Calculated properties

* tetragonal Zr4PtGa3 (P4/mmm, No. 123): DFT (PBEsol) density of states within about 0.4 eV of the Fermi level 0.650 states/eV per atom